DFT results

compound; symmetry; case; functional; average DOS within approximately ±0.2 eV of the Fermi level [states/eV per atom]; degree of spin polarisation around EF [%]; maximum site-projected spin moment [Bohr magnetons]
TiNbMoCo; Imm2, orthorhombic; (100) slab, 6.4-Å-thick slab; r2SCAN meta-GGA; 0.894; 4.56; 1.417